DFT results

Na2Sc2TcO6 (C2/m) by r2SCAN => zz component of the Na electric-field-gradient tensor in its principal axis system -0.84 ×10²¹ V/m², Na quadrupolar asymmetry parameter ηQ 0.26, absolute value of the nuclear quadrupole coupling constant of sodium 2.12 MHz, maximum sodium nuclear quadrupole resonance (NQR) frequency 1.07 MHz, zz component of the Sc electric-field-gradient tensor in its principal axis system 3.10 ×10²¹ V/m², Sc quadrupolar asymmetry parameter ηQ 0.19